Fe3B2 [P4/mbm]; DFT-PBEsol; mean density of states in a window of roughly ±0.2 eV centred on E_F 0.821 states/eV per atom; spin polarization around the Fermi energy -25.30 %; polycrystalline shear modulus in the Voigt-Reuss-Hill approximation 140.0 GPa; Hill Young's modulus E_H 355.7 GPa; c11 429.4 GPa; c12 164.4 GPa